According to HSE06 on r²SCAN geometries, an O atom (neighbours Ga at 1.91 Å (which has 3 O), Zn at 1.99 Å (4 O), Zn at 2.06 Å (5 O), Zn at 2.12 Å (5 O); 2.01 Å from the defect) at an O vacancy (charge +1; the missing O was bonded to 2 In and 1 Ga; nearest metals Ga at 1.3 Å, In at 2.3 Å, In at 3.0 Å, Zn at 3.1 Å and Zn at 3.6 Å) in amorphous InGaZnO4 (cooled at 270 K/ps) (remark: a learned potential made the glass; it may ionize in a larger cell; this form is never the stable one in HSE06) has a s-like net spin within the atom's PAW radius of 0.009 electrons and a p-orbital spin population in the atom's PAW sphere of 0.061 electrons.